Computed values

With DFT-r2SCAN, we obtain for Zr2Mn2Sn (#65) a nearest-neighbour spacing d(Mn–Mn) of 2.53 Å, a Mn–Sn nearest-neighbor distance of 2.83 Å and a Zr–Mn nearest-neighbor distance of 2.92 Å.
Calculations on Gd4RhIn (F-43m) with DFT-r2SCAN yield a magnetic moment per atom of 0.58 μ_B/atom.
With r2SCAN+U, we obtain for FeSO3 (#62) an avg. Bader vol. (Fe) of 10.0 Å3, an avg. Bader vol. (S) of 9.5 Å3 and an avg. Bader vol. (O) of 12.4 Å3.
Calculations on Y5Cu2Sb (#140) with DFT-r2SCAN yield a volume of 25.3 Å³/atom.
With DFT-r2SCAN, we obtain for Rh5Pd (#65) a ρλ along the worst axis of 5.13 ×10⁻¹⁶ Ω m².
Calculations on LaYSe2 (R-3m) with r2SCAN+rVV10 yield an unscreened Drude plasma energy of 5.45 eV, an unscreened plasma energy (minimum over polarisation directions) of 5.34 eV, a position of the lowest plasmon resonance of 11.66 eV, a localized surface plasmon resonance quality factor −ε_1/ε_2 at 633 nm of 0.90, a total solar absorptance of an opaque surface of 37 % and a T_lum (film thickness 10 nm) of 70 %.
With r2SCAN with spin–orbit coupling, we obtain for CsBaAsS4 (#62) a valence-band spin splitting Δ_v of 0.00 meV, a valence-band spin-splitting coefficient α of 0.00 eV Å, a spin splitting Δ_CB of 0.00 meV and a spin-splitting coefficient α_CB of 0.00 eV Å.
With DFT-r2SCAN, we obtain for YIrPdIn (#216) a DOS at E_F with SOC of 0.50 per eV per atom.